Calculated properties

According to HSE06, BaNiCr2O8 [No. 148] has a calculated Eg of 3.69 eV.

According to r2SCAN, LaPt4Zn2Al [No. 166] has a calculated Eg of 0.00 eV.

At the HSE06 level, CuSeS [No. 10] shows a calculated Eg of 0.00 eV. As measured, CuSeS (phase not stated) has a band gap of 0 eV (a metal, no gap).

At the HSE06 level, Sr10Si10O [Immm] shows a calculated Eg of 0.00 eV.

According to HSE06, C5H16CdCl2O9P2 [P-1] has a calculated Eg of 6.17 eV.

According to HSE06, Na5NpS5 [No. 12] has a calculated Eg of 1.75 eV.

At the HSE06 level, EuBr2 [No. 85] shows a calculated Eg of 3.33 eV.

According to r2SCAN, Cs3Ge2BO7 [No. 15] has a calculated Eg of 4.52 eV.

At the r2SCAN level, Ti2Fe2RhPtGa2 [No. 115] shows a calculated Eg of 0.00 eV.

At the HSE06 level, Rb2ZnSb2 [No. 12] shows a calculated Eg of 0.00 eV.

At the r2SCAN level, half-Heusler TiIrSn shows a calculated Eg of 0.00 eV.

According to HSE06, La4Te2S3 [No. 64] has a calculated Eg of 0.00 eV.